* Nb(110) with 0.8 Br/nm² on the terrace, etch step *NbBr2 + *Br → NbBr3(g) (the Nb is an adatom, and takes Br from the terrace), 1.23 nm² slab cell: rev-vdW-DF2//r²SCAN+rVV10 (remark: not checked against measurements; a higher saddle may lie on the way; the open-shell product is less sure) overall barrier height with desorption, max(Ej − Ei) for state j after state i 6.12 eV
* reaction Ti(N(CH3)2)3Cp(g) + 2 SiH4(g) → TiSi2(s) + CpH(g) + 3 CH3NCH2(g) + 5 H2(g): optB88-vdW//rev-vdW-DF2 (remark: this method missed its lab check, putting depositions too far uphill) reaction energy from total electronic energies 4.38 eV, Gibbs reaction energy at 200 °C, all gases at 1 bar each -0.06 eV, Gibbs reaction energy at 300 °C, all gases at 1 bar each -0.86 eV, Gibbs reaction energy at 400 °C, all gases at 1 bar each -1.67 eV
* wurtzite GaN (space group P63mc), Mg on Ga's site next to a vacancy of Ga, net spin 2 μB at charge -2 and 1 μB at charge -3: HSE06 (remark: the pair isn't bound at some charges) configuration-coordinate difference ΔQ between the q = -2 and q = -3 equilibrium geometries 1.73 amu^½ Å, maximum ionic displacement between the -2 and -3 charge states 0.12 Å
* Si dangling bond (backed by three Si) with added F near the interface of HfO2/SiO2 on Si(001), 0.6 Å into the silicon from its upper (001) interface with SiO2 (interface 1): r2SCAN (remark: one site in one model; the site was built around H, so may be tight; a lower structure may be missing; not checked against measurements) binding energy of F relative to a free F atom (positive if bound), charge state 0 before and after binding 5.77 eV, F detachment energy to a free atom (electron chemical potential at the Si valence band top, positive if bound) 5.77 eV, F binding energy with respect to the isolated atom, Fermi energy at the centre of the Si band gap (positive if binding is favourable) 5.77 eV, binding energy Eb with respect to a free F atom (EF at the Si CBM, Eb > 0 if bound) 5.57 eV
* Sn_3 adsorbed on pristine β-Si3N4(0001), most stable cluster geometry obtained, surface reaction not included: r²SCAN+rVV10 (remark: this method missed its lab check; the surface is metastable, as it has a lower form) Eb = [n E_adatom/slab − E_cluster/slab − (n − 1) E_slab]/n 0.41 eV, E_(N−1) + E1 − EN (adsorbed clusters and isolated adatom) 0.72 eV, average binding energy per atom of the supported cluster, free-atom reference (positive = bound) 4.41 eV
* wurtzite AlN, gold-on-aluminum substitution, charge +2, spin 1, about C3v symmetry, nucleus: Au with 4 N at 2.07 to 2.10 Å, part of the defect, 2.09 Å from the atom with the most spin: r²SCAN on HSE06 geometries (remark: transition-metal guests' couplings missed their lab check; the orbital term is left out, and may be large) isotropic part of the ¹⁹⁷Au hyperfine tensor -84.1 MHz, ¹⁹⁷Au hyperfine anisotropy parameter (A∥ − a_iso)/2 -13.0 MHz
* subsurface interstitial F under the Si-terminated PtSi(011) surface, axes b < a < c, the most weakly bound atom of an adsorbed layer of 10.1 F atoms/nm² (8 per cell), with the others left on the surface, most stable site 2.37 to 4.73 Å deep: rev-vdW-DF2 (remark: the layer reconstructs the surface, and other reconstructions may be lower; metastable, as a structure with a displaced host atom lies lower) h_F above the clean-surface top atomic plane -5.12 Å, F–Si NN distance 1.63 Å, distance d_F–F to the nearest neighbouring F of the overlayer 6.95 Å, net Bader charge of F -0.90 e
* CO adsorbed on Si-terminated MnP-type RhSi(011) (axes b < a < c) precovered with 3.8 Cl per nm², 1.58 nm² cell: RPBE//rev-vdW-DF2 (remark: the same calculation in rev-vdW-DF2 missed its lab check on clean surfaces) Ead (negative = bound) -0.85 eV, E_ads − E_ads(clean surface), positive if weaker -0.04 eV
* a-InGaZnO (In:Ga:Zn = 3:2:1), O atom (bonded to 3 In at 2.08 to 2.27 Å), no defects, quench #7: r²SCAN with semicore states (remark: such values missed their lab check; a learned potential made the glass) ¹⁷O C_Q 4.12 MHz
* *MoO2Br2 → *MoOBr2 + *O on CH3*-precovered Mo(321), 7.2 CH3* nm⁻², slab cell with a surface area of 1.11 nm²: harmonic transition-state theory on r²SCAN+rVV10//rev-vdW-DF2 (remark: the same calculation in rev-vdW-DF2 missed its lab check on clean surfaces' barriers; the layer rearranges into a higher form than its reference, and a lower one may exist; the barrier may be too high, as the path starts above the reactants' lowest state; the search may have missed a lower arrangement of the layer; may be too fast, as any rise to the separated fragments isn't counted) log₁₀ of the forward rate constant kf (s⁻¹) at 200 °C 2.7, log₁₀ of the forward rate constant kf (s⁻¹) at 300 °C 4.5, log₁₀ of the forward rate constant kf (s⁻¹) at 400 °C 5.7
* Cu (space group Fm-3m), cleavage through a sheet of Ta on Cu sites in the (100) plane, 3.92 Ta per nm² or 1 per 4 primitive cells of the plane, neutral cell, cut between atomic planes 1.79 Å apart: PBEsol on rescaled r²SCAN geometries (remark: the same calculation in r2SCAN missed its lab check) change in relaxed cleavage energy per tantalum atom (energy of segregation from the crystal to the cleaved surface, negative means embrittlement) 0.53 eV, change in relaxed work of separation ΔW_sep/W_sep,0 relative to the pure crystal 9.1 %
* amorphous oxide of In and Zn in the atomic ratio 1:5, In atom (bonded to 6 O; to 5 O without the defect; 3.19 Å from the defect) at interstitial H (charge -1; as a hydroxyl; nearest metals Zn at 2.4 Å, Zn at 2.4 Å, Zn at 2.6 Å, Zn at 2.8 Å and In at 2.9 Å): r2SCAN (remark: such values missed their lab check, which had only other elements; a learned potential made the glass; it may ionize in a larger cell; metals trap two of the electrons, and in HSE06 such forms are almost never as stable as charge +1; the sign means little, as η is near 1) nuclear quadrupole interaction constant C_Q(¹¹⁵In) -295 MHz, electric-field-gradient (EFG) asymmetry η 0.96
* a-InGaZnO (In:Ga:Zn = 10:1:1), O atom (bonded to 3 In and 1 Ga at 1.87 to 2.44 Å), no defects, quench #7: LAK on r²SCAN geometries (remark: such values missed their lab check; a learned potential made the glass) ¹⁷O C_Q 3.17 MHz
* gaseous In(dmp), name: (3-dimethylaminopropyl)indium: G0W0@ωB97X-D3(BJ)//ωB97X-D3(BJ) electron binding energy of occupied level 1, numbered downward from the highest with degenerate levels taken together 6.6 eV
* dissociation of adsorbed NbI5 into NbI4* and I* on Si-terminated NbSi2(10-12) bearing 3.3 N(CH3)2 per nm², slab cell with a surface area of 1.53 nm²: harmonic transition-state theory on r²SCAN+rVV10//rev-vdW-DF2 (remark: the same calculation in rev-vdW-DF2 missed its lab check on clean surfaces' barriers; the barrier may be too high, as the path starts above the reactants' lowest state; the saddle has no imaginary mode on a rigid slab; the surface itself rearranges; the layer rearranges into a higher form than its reference, and a lower one may exist; the search may have missed a lower arrangement of the layer; may be too fast, as any rise to the separated fragments isn't counted) log₁₀ of the forward rate constant kf (s⁻¹) at 200 °C 3.5, log₁₀ of the forward rate constant kf (s⁻¹) at 300 °C 5.0, log₁₀ of the forward rate constant kf (s⁻¹) at 400 °C 6.1, log₁₀ of the reaction probability per gas-surface collision at 300 °C, without blocking by the layer 0.0
* zinc-blende GaAs (space group F-43m), complex formed by a gallium-on-arsenic antisite and a zinc-on-gallium substitution, charge 0, spin 1/2, about Cs symmetry, nucleus: As with 4 Ga at 2.45 to 2.46 Å, 8.03 Å from the atom with the most spin, mean of 2 alike: HSE06 (remark: probably depends on the cell's size; the isotropic part lacks core polarization; in a test radical the isotropic part was over 25% off the all-electron value) ⁷⁵As hyperfine principal component A1 (ordered by increasing magnitude) -0.32 MHz, intermediate-magnitude principal value of the ⁷⁵As hyperfine tensor -0.72 MHz, principal HFCC A(⁷⁵As), greatest in magnitude 24.7 MHz